Simulation summary

compound, space group, method, remark, formation energy from the elements [eV per atom], experimental value
YSc5N6, Pmmm, GGA-PBEsol, -, -2.03, -
ordered Mo2Se0.5S0.5, P3m1, rev-vdW-DF2, -, 0.07, -
Ga2Ta3, P4/mbm, LDA, doubtful: it includes the strain energy of another functional's geometry, -0.33, -
HgZn2S2Se, P3m1, vdW-DF, -, -0.68, -
cubic germanium selenide, -, PET-MAD-S 1.6 (machine-learned potential), -, -0.14, "GeSe (Pnma): formation enthalpy -50.3 kJ/mol (298.15 K, fluorine combustion calorimetry)"
NbTaTiO6, C2/m, LDA, doubtful: it includes the strain energy of another functional's geometry, -3.12, -
NbTiPb2O6, P4/mmm, SCAN, -, -2.40, -
RbFeBr4, P4/mmm, r²SCAN, doubtful: it includes the strain energy of another functional's geometry, -1.15, -